First-principles data

Re adatom on a free-standing 1T-PtSe2 monolayer containing a single top-layer Se vacancy, at the transition state for crossing the sheet
functional: r2SCAN+rVV10
energy required to deform the sheet: 3.52 eV

Ru adatom on freestanding h-BN (monolayer) with a four-atom pore, made by removing one N and its three neighbours, with all 6 rim atoms replaced by O, at the transition state for crossing the sheet
functional: r2SCAN+rVV10
remark: the top is a crossing of two electronic states
energy required to deform the sheet: 0.04 eV

lone Nb atom on a substrate-free pristine 1T-ZrS2 single layer, at the transition state for crossing the sheet
functional: r2SCAN+rVV10
energy required to deform the sheet: 6.37 eV

single W adatom on suspended graphene with a tetravacancy made by removing one C atom and its three neighbours, each of its 6 edge atoms terminated by one H, at the transition state for crossing the sheet
functional: r2SCAN+rVV10
energy required to deform the sheet: 1.90 eV

single Ti adatom on suspended single-layer 1H-MoS2 containing one S vacancy in its upper face, at 6% biaxial tension, at the transition state for crossing the sheet
functional: r2SCAN+rVV10
energy required to deform the sheet: 1.55 eV

Pd (single atom) / free-standing 1L h-BN with one V_B, at the transition state for crossing the sheet
functional: r2SCAN+rVV10
energy required to deform the sheet: 1.11 eV

one Zn atom on suspended single-layer 1H-WS2 with a pair of neighbouring V_S in the upper face, at the transition state for crossing the sheet
functional: r2SCAN+rVV10
energy required to deform the sheet: 5.51 eV

lone niobium atom on a free-standing one-layer GaS membrane with one missing S atom in the top face, at the transition state for crossing the sheet
functional: r2SCAN+rVV10
energy required to deform the sheet: 5.89 eV